Crystal & Space group & Method & Longitudinal wave velocity v$_l$ [km s⁻¹] & S-wave velocity V$_S$ [km s⁻¹] & Debye temperature θ$_D$ [K] & lab value \\
\hline
C$_8$Rb & No. 70 & PBE+D3 & 8.81 & 5.28 & 343 & Debye temperature = 361.9 K (calorimetric, low-temperature calorimetry) \\
Al$_3$CeNi$_2$ & No. 191 & AM05 & 6.17 & 3.64 & 477 & - \\